Task: estimate the r2SCAN on r2SCAN+rVV10 geometries result for an O atom (bonded to Ru, and to Hf of the surface) of intact adsorbed RuO4 on aminated monoclinic HfO2(001) with 3.8 × 10¹⁴ cm⁻² bridging NH2 and 3.8 × 10¹⁴ cm⁻² bridging OH (areal coverage of 0.95 per square nanometer) (remark: the surface is metastable, as it has a lower form).
Answer: Bader charge of O (ground state) -0.70 e